Compound; Functional; Remark; Result
Cr/Ir(111) (single adatom, B step, triangular microfacet); transition-state theory on r²SCAN+rVV10; "this method missed its lab check on barriers; the search for paths was incomplete; a saddle lies slightly off the traced path"; "per-path rate constant for adatom hopping on the terrace at 25 °C 4.3e+09 s⁻¹; per-path rate constant for adatom hopping on the terrace at 100 °C 1.5e+10 s⁻¹; per-path rate constant for adatom hopping on the terrace at 250 °C 6.5e+10 s⁻¹"
a single Hf adatom at an A step (with a square microfacet) of Re(0001); transition-state theory on r²SCAN+rVV10; this method missed its lab check on barriers; "per-path rate constant for adatom hopping on the terrace at 25 °C 8.8e+09 s⁻¹; per-path rate constant for adatom hopping on the terrace at 100 °C 2.5e+10 s⁻¹"
Bi/Rh(111) (single adatom, B step, triangular microfacet); transition-state theory on RPBE with PBEsol's prefactor; "the same calculation in r2SCAN+rVV10 missed its lab check on barriers; only a scale, as the barrier is under 3 kT"; per-path rate constant for adatom hopping on the terrace at 400 °C 6.8e+10 s⁻¹
Pt/Ag(111) (single adatom, B step, triangular microfacet); transition-state theory on r²SCAN+rVV10; "this method missed its lab check on barriers; the adatom is metastable, as it's lower once it enters or rearranges the surface; only a scale, as the barrier is under 3 kT"; "per-path rate constant for adatom hopping on the terrace at 25 °C 1.8e+11 s⁻¹; per-path rate constant for adatom hopping on the terrace at 100 °C 2.6e+11 s⁻¹; per-path rate constant for adatom hopping on the terrace at 250 °C 4.1e+11 s⁻¹; per-path rate constant for adatom hopping on the terrace at 400 °C 5.2e+11 s⁻¹"
single Nb adatom at a close-packed step on the Cu(100) surface; transition-state theory on r²SCAN+rVV10; "this method missed its lab check on barriers; the adatom is metastable, as it's lower once it enters or rearranges the surface; functionals disagree on its spin"; "per-path rate constant for adatom hopping on the terrace at 25 °C 2900 s⁻¹; per-path rate constant for adatom hopping on the terrace at 100 °C 190000 s⁻¹; per-path rate constant for adatom hopping on the terrace at 250 °C 2.2e+07 s⁻¹; per-path rate constant for adatom hopping on the terrace at 400 °C 3e+08 s⁻¹"
Ag/Pd(111) (single adatom, B step, triangular microfacet); transition-state theory on r²SCAN+rVV10 with PBEsol's prefactor; "this method missed its lab check on barriers; the slab's magnetism may be an artefact"; per-path rate constant for adatom hopping on the terrace at 25 °C 6.7e+10 s⁻¹
a single Ag adatom at a B step (with a triangular microfacet) of Hf(0001); transition-state theory on r²SCAN+rVV10 with PBEsol's prefactor; "this method missed its lab check on barriers; the slab's magnetism may be an artefact"; "per-path rate constant for adatom hopping on the terrace at 25 °C 9.2e+09 s⁻¹; per-path rate constant for adatom hopping on the terrace at 100 °C 2.5e+10 s⁻¹"
single Fe adatom at a close-packed step on the Mo(110) surface; transition-state theory on r²SCAN+rVV10; "this method missed its lab check on barriers; the slab's magnetism may be an artefact"; "per-path rate constant for adatom hopping on the terrace at 25 °C 160000 s⁻¹; per-path rate constant for adatom hopping on the terrace at 100 °C 4.2e+06 s⁻¹; per-path rate constant for adatom hopping on the terrace at 250 °C 1.7e+08 s⁻¹; per-path rate constant for adatom hopping on the terrace at 400 °C 1.4e+09 s⁻¹"
Bi/Au(111) (single adatom, B step, triangular microfacet); transition-state theory on RPBE with r²SCAN+rVV10's prefactor; "the same calculation in r2SCAN+rVV10 missed its lab check on barriers; only a scale, as the barrier is under 3 kT"; "per-path rate constant for adatom hopping on the terrace at 100 °C 1.2e+11 s⁻¹; per-path rate constant for adatom hopping on the terrace at 250 °C 2.6e+11 s⁻¹; per-path rate constant for adatom hopping on the terrace at 400 °C 3.9e+11 s⁻¹"
a single Nb adatom at a close-packed step of V(110); transition-state theory on RPBE with PBEsol's prefactor; "the same calculation in r2SCAN+rVV10 missed its lab check on barriers; only a scale, as the barrier is under 3 kT"; per-path rate constant for adatom hopping on the terrace at 400 °C 1.6e+11 s⁻¹
single Pt adatom at a close-packed step on the Ta(110) surface; transition-state theory on PBEsol; the same calculation in r2SCAN+rVV10 missed its lab check on barriers; "per-path rate constant for adatom hopping on the terrace at 25 °C 2.5 s⁻¹; per-path rate constant for adatom hopping on the terrace at 100 °C 550 s⁻¹; per-path rate constant for adatom hopping on the terrace at 250 °C 260000 s⁻¹; per-path rate constant for adatom hopping on the terrace at 400 °C 7.8e+06 s⁻¹"
a single Al adatom at a B step (with a triangular microfacet), with Mg in every second site of its edge, of Al(111); transition-state theory on PBEsol with r²SCAN+rVV10's prefactor; "the same calculation in r2SCAN+rVV10 missed its lab check on barriers; the added element's arrangement is assumed; only a scale, as the barrier is under 3 kT"; "per-path rate constant for adatom hopping on the terrace at 25 °C 1.2e+11 s⁻¹; per-path rate constant for adatom hopping on the terrace at 100 °C 2.2e+11 s⁻¹; per-path rate constant for adatom hopping on the terrace at 250 °C 4.3e+11 s⁻¹; per-path rate constant for adatom hopping on the terrace at 400 °C 6.2e+11 s⁻¹"
Zn/Ti(0001) (single adatom, B step, triangular microfacet); transition-state theory on RPBE with PBEsol's prefactor; the same calculation in r2SCAN+rVV10 missed its lab check on barriers; "per-path rate constant for adatom hopping on the terrace at 25 °C 5.7e+10 s⁻¹; per-path rate constant for adatom hopping on the terrace at 100 °C 1.2e+11 s⁻¹"
Ni/Mg(0001) (single adatom, B step, triangular microfacet); transition-state theory on r²SCAN+rVV10; "this method missed its lab check on barriers; the adatom is metastable, as it's lower once it enters or rearranges the surface; only a scale, as the barrier is under 3 kT"; "per-path rate constant for adatom hopping on the terrace at 250 °C 2.7e+11 s⁻¹; per-path rate constant for adatom hopping on the terrace at 400 °C 4.6e+11 s⁻¹"
single Hf adatom at a close-packed step on the W(110) surface; transition-state theory on PBEsol with r²SCAN+rVV10's prefactor; the same calculation in r2SCAN+rVV10 missed its lab check on barriers; "per-path rate constant for adatom hopping on the terrace at 25 °C 1000 s⁻¹; per-path rate constant for adatom hopping on the terrace at 100 °C 69000 s⁻¹; per-path rate constant for adatom hopping on the terrace at 250 °C 8.6e+06 s⁻¹; per-path rate constant for adatom hopping on the terrace at 400 °C 1.2e+08 s⁻¹"
a single Mn adatom at a close-packed step of Pt(100); transition-state theory on PBEsol with r²SCAN+rVV10's prefactor; the same calculation in r2SCAN+rVV10 missed its lab check on barriers; "per-path rate constant for adatom hopping on the terrace at 25 °C 0.00030 s⁻¹; per-path rate constant for adatom hopping on the terrace at 100 °C 0.53 s⁻¹; per-path rate constant for adatom hopping on the terrace at 250 °C 2600 s⁻¹; per-path rate constant for adatom hopping on the terrace at 400 °C 290000 s⁻¹"